{"compound": "tetragonal PbVO₃", "space_group": "No. 87", "system": "double counting: following, bands: r2scan, kelvin: 600, wavelength: 633", "method": "r²SCAN+DMFT at 600 K with no U on the anions, paramagnetic, at long wavelengths", "zero-frequency electronic refractive index n(0) within DMFT": 2.76}
{"compound": "hexagonal ZrBeC", "space_group": "No. 194", "method": "r2SCAN", "mass per unit volume [g/cm3]": 5.99, "decomposition energy ΔE_d (compound minus competing phases) [meV atom⁻¹]": 71, "cohesive energy E_c [eV atom⁻¹]": 6.34, "DOS(E_F) [per eV per atom]": 0.11}
{"compound": "hexagonal Zr₃BeB₅", "space_group": "No. 189", "method": "phonons alone in r²SCAN, at 300 K", "electronic mean free path ℓ at T = 300 K calculated with r²SCAN [nm]": 18.4}
{"compound": "monoclinic Cs₂Ta₃Ru₂MoTe₆", "space_group": "No. 6", "method": "vdW-DF3-opt2", "calculated band gap [eV]": 0.0}